Computed values

* orthorhombic Sn$_2$SiGeO$_8$ in Immm, neutral Ge-on-Sn antisite (Ge$_{Sn}$), calculated in a cell of 24 atoms: r²SCAN mean outward shift of the defect site's first shell of neighbours -0.091 Å, largest shift of a host atom 0.117 Å
* InS in C2/m: LDA calculated smallest direct gap 1.272 eV; vs observed: InS (β, orthorhombic): smallest direct gap = 2.58 eV
* monoclinic lanthanum aluminum niobium oxide (LaAlNb$_2$O$_8$) in Cm: MACE-MPA-0 (machine-learned potential) (remark: doubtful: it relaxed to a cell whose proportions differ from the given one's by over 8%) volume 15 Å³/atom
* C40 TaSi$_2$ (0001) in P6$_2$22, 4.4-Å-thick slab: GGA-PBEsol density of states within about 0.2 eV of the Fermi level 0.611 states/eV per atom
* ZrSn$_2$Se$_5$S, free-standing 2D crystal: r²SCAN formation energy -0.8 eV/atom
* B2 RuTi (110), 6.5-Å-thick slab: BLYP density of states within about 0.2 eV of the Fermi level 0.758 states/eV per atom
* tetragonal lanthanum palladium antimonide (LaPd$_2$Sb$_2$) in P4/nmm, (100) facet, 6.9-Å-thick slab: r²SCAN work function 4.1 eV
* zincblende HfC in F$\bar{4}$3m: r²SCAN lattice constant a 5.021 Å